Task: estimate the transition-state theory on r2SCAN+rVV10 result for the reaction [C6H6N]* + ZrCp(NMe2)3 → NMe2* + [C6H6N]Zr(C5H5)(NMe2)2 (ZrCp(NMe2)3 = (cyclopentadienyl)tris(dimethylamido)zirconium) at a full inhibitor layer of aniline (bound by aniline → C6H6N* + ½ H2; 4.5 per nm²) on clean (100) surface of TiN (cell footprint 1.78 nm², gas pressure set to 10 Pa) (remark: not checked against measurements; from a constrained structure, not a true saddle; its electronic state is in doubt; the final products' energy is unknown; with estimated vibrations).
Answer: log10 of the net rate per site in s⁻¹ at 150 °C, ignoring competing reactions -65.5, log10 of the net rate per site in s⁻¹ at 250 °C, ignoring competing reactions -54.3 and log10 of the net rate per site in s⁻¹ at 350 °C, ignoring competing reactions -46.7

Q: What does transition-state theory on optB88-vdW//r2SCAN+rVV10 give for the reaction N-H* + Ru(tmm)(CO)3 → N-Ru(CO)3(tmm·H)* (Ru(tmm)(CO)3 = tricarbonyl(trimethylenemethane)ruthenium) on alpha-cristobalite SiO2(101) with 4.9 surface NH2 sites/nm² (cell footprint 1.63 nm², gas pressure set to 10 Pa) (remark: r2SCAN+rVV10 missed its lab check on sticking probabilities; a lower path may exist; the product can fall back, so it assumes a further step that takes 1 s; the slab has a lower form; the surface is metastable, as it has a lower form; with estimated vibrations)?
A: The log10 of the net rate per site in s⁻¹ at 150 °C, ignoring competing reactions is -9.2, the log10 of the net rate per site in s⁻¹ at 250 °C, ignoring competing reactions is -10.1, the log10 of the net rate per site in s⁻¹ at 350 °C, ignoring competing reactions is -10.6 and the log10 of the net rate per site in s⁻¹ at 450 °C, ignoring competing reactions is -11.1.

Task: estimate the transition-state theory on HSE06-D3(BJ)//r2SCAN+rVV10 result for the reaction MoCl5 → MoCl4* + Cl* at a full inhibitor layer of (dimethylamino)trimethylsilane (bound by SiMe3(NMe2) + F* → C2H6N* + SiC3H9F; 2.5 per nm²) on amorphous HfO2 bearing 6.7 fluorine atoms per square nanometer (cell footprint 1.19 nm², gas pressure set to 10 Pa) (remark: not checked against measurements; a surface atom is drawn up, over an unknown barrier; one patch of a glass that a learned potential made; the product can fall back, so it assumes a further step that takes 1 s; the slab has a lower form; with estimated vibrations).
Answer: log10 of the net rate per site in s⁻¹ at 250 °C, ignoring competing reactions 0.8, log10 of the net rate per site in s⁻¹ at 400 °C, ignoring competing reactions -0.3 and log10 of the net rate per site in s⁻¹ at 550 °C, ignoring competing reactions -2.5

Task: estimate the transition-state theory on rev-vdW-DF2//r2SCAN+rVV10 result for the reaction [C4H10O3Si]H* + HfCp(NMe2)3 → [C4H10O3Si]Hf(C5H5)(NMe2)2* + HNMe2 (HfCp(NMe2)3 = (cyclopentadienyl)tris(dimethylamido)hafnium) at a full inhibitor layer of butyltrihydroxysilane (bound by Si(nBu)(OH)3 → SiC4H11O3* + ½ H2; 5.4 per nm²), less one molecule per cell, on clean W(110) surface (cell footprint 1.48 nm², gas pressure set to 10 Pa) (remark: not checked against measurements; a product has no bond to the surface, and might desorb; an unconfirmed saddle; the reference layer relaxed to a lower form; the separated products may be too high; with estimated vibrations).
Answer: log10 of the net rate per site in s⁻¹ at 150 °C, ignoring competing reactions -18.0, log10 of the net rate per site in s⁻¹ at 250 °C, ignoring competing reactions -15.9 and log10 of the net rate per site in s⁻¹ at 350 °C, ignoring competing reactions -14.5

Task: estimate the transition-state theory on optB88-vdW//r2SCAN+rVV10 result for the reaction Ru(EtCp)(dmpd) → Ru(dmpd)* + EtCp* (Ru(EtCp)(dmpd) = (2,4-dimethylpentadienyl)(ethylcyclopentadienyl)ruthenium) at a full inhibitor layer of aniline (bound by aniline → C6H6N* + ½ H2; 5.4 per nm²) on clean Cu(111) surface (cell footprint 1.48 nm², gas pressure set to 10 Pa) (remark: not checked against measurements; a surface atom is drawn up, over an unknown barrier; from a constrained structure, not a true saddle; the final products' energy is unknown; with estimated vibrations).
Answer: log10 of the net rate per site in s⁻¹ at 150 °C, ignoring competing reactions -29.0, log10 of the net rate per site in s⁻¹ at 250 °C, ignoring competing reactions -23.7 and log10 of the net rate per site in s⁻¹ at 350 °C, ignoring competing reactions -20.1

Q: What does transition-state theory on optB88-vdW//r2SCAN+rVV10 give for the reaction [C12H28NSi]* + Ru(EtCp)2 → EtCp* + [C12H28NSi]Ru(EtCp)* (Ru(EtCp)2 = bis(ethylcyclopentadienyl)ruthenium) at a full inhibitor layer of (dimethylamino)dimethyl(octyl)silane (bound by SiMe2(nOct)(NMe2) → SiC12H28N* + ½ H2; 1.9 per nm²) on clean Ru(0001) surface (cell footprint 1.57 nm², gas pressure set to 10 Pa) (remark: not checked against measurements; from a constrained structure, not a true saddle; the final products' energy is unknown; with estimated vibrations)?
A: The log10 of the net rate per site in s⁻¹ at 150 °C, ignoring competing reactions is -39.4, the log10 of the net rate per site in s⁻¹ at 250 °C, ignoring competing reactions is -30.5 and the log10 of the net rate per site in s⁻¹ at 350 °C, ignoring competing reactions is -25.8.